DFT results

crystal; space group; case; method; remark; result; experiment
PdTe4 (palladium telluride); P-3m1; -; r²SCAN+rVV10; -; "crystal density 7.54 g/cm^3; signed distance to the hull of all other phases (positive above) 44 meV atom⁻¹; atomization energy per atom 3.06 eV per atom; density of states at the Fermi energy 0.54 per eV per atom"; -
Ca4SiO2; P4mm; -; DFT (r2SCAN); the magnetic order is undecided; "largest atomic magnetic moment 0.21 μB; volume magnetization μ_0M 0.01 T; Fermi-level spin polarization magnitude 22 %"; -
ordered FeGe0.25Si0.75; R3; -; DFT (r2SCAN); -; "crystal density 6.91 g/cm^3; signed distance to the hull of all other phases (positive above) 70 meV atom⁻¹; atomization energy per atom 4.72 eV per atom; density of states at the Fermi energy 0.34 per eV per atom"; -
WOSe; Pmm2; -; r²SCAN+rVV10; -; magnetic moment per atom 0.0 μ_B/atom; -
TaFe2As3 (tantalum iron arsenide); Pmc2_1; -; r²SCAN+rVV10; -; computed band-gap energy 0.0 eV; -
Bi3O2S3; I4/mmm; (001) surface; r²SCAN+D4; -; ionisation energy 4.8 eV; -
FeTiB2O6; P2/c; -; r²SCAN+U; -; "largest atomic magnetic moment 3.42 μB; volume magnetization μ_0M 0.00 T; energy change from FM to the most stable non-FM ordering -17 meV per magnetic atom"; -
MgMo4O8 (magnesium molybdenum oxide); C2; -; r²SCAN+U; -; volume 13 Å³ per atom; -
intermetallic NaGaSn7; P-43m; -; r²SCAN+rVV10; -; magnetic moment per atom 0.0 μ_B/atom; -
berlinite (AlPO4); P3121; -; DD-RSH-CAM; -; computed band-gap energy 10.9 eV; AlPO4 (phase not stated): optical gap 8.1 eV
Sr2GeO3; P6_3; -; DFT (r2SCAN); -; formation energy per atom -2.5 eV per atom; -
BaCN2; I4/mcm; -; hybrid DFT (HSE06); -; computed direct gap E_g^dir 4.03 eV; -
intermetallic CoPtAl; Cmcm; -; DFT (r2SCAN); -; "spin-spiral energy gain over the lowest collinear state 0.0 meV per magnetic atom; spin-spiral rotation angle per unit length 0 ° per nm; deviation from collinearity of the nearest mutually rotated spins in the spin spiral 0.00 degrees"; -
intermetallic MnFeCo2Al3; I4mm; (001) surface; DFT (r2SCAN); -; surface energy σ 1.9 J m⁻²; -
Ni2SiS4; Fd-3m; -; DFT (r2SCAN); -; magnetic moment per atom 0.0 μ_B/atom; -
Pd9Te8 (palladium telluride); Fm-3m; -; DFT (r2SCAN); -; "crystal density 7.93 g/cm^3; signed distance to the hull of all other phases (positive above) 101 meV atom⁻¹; atomization energy per atom 3.52 eV per atom; density of states at the Fermi energy 0.88 per eV per atom"; -
La3Ag3Al2; Pmm2; -; PET-OMat, harmonic, on a structure that the potential relaxed and DFT didn't; -; "minimum optical mode frequency at Γ from a machine-learning force field (MLFF, imaginary modes negative) 12 1/cm; ω_max(Γ) (MLIP, no LO-TO splitting) 258 1/cm; minimum phonon frequency over cell-doubling q-points with a machine-learned interatomic potential (negative values denote imaginary frequencies) -13 1/cm; imaginary soft-mode frequency from an ML potential (most negative value, 0 if none) -13 1/cm; phonon ω_max (MLIP) 263 1/cm"; -
TiRuO4; P4/mmm; -; DFT (r2SCAN); -; volume 9 Å³ per atom; -
WN2 (tungsten nitride); P2_1/c; non-spin-polarized; DFT (r2SCAN); -; "crystal density 11.48 g/cm^3; atomization energy per atom 6.18 eV per atom"; WN2 (hexagonal): density 7700 kg/m³, or 7.7 g/cm³
Zn3MoO5 (zinc molybdenum oxide); P3; -; DFT (r2SCAN); -; volume 12 Å³ per atom; -
CuAg2SeO4; P-1; -; r²SCAN+rVV10; -; formation energy per atom -0.6 eV per atom; -
Ba3CS; I41/amd; -; DFT (r2SCAN); -; formation energy per atom -0.9 eV per atom; -
PtTi2Te4; C2/m; -; r²SCAN+rVV10; -; formation energy per atom -0.8 eV per atom; -
Mg3SbN; P63/mmc; -; DFT (r2SCAN); -; magnetic moment per atom 0.0 μ_B/atom; -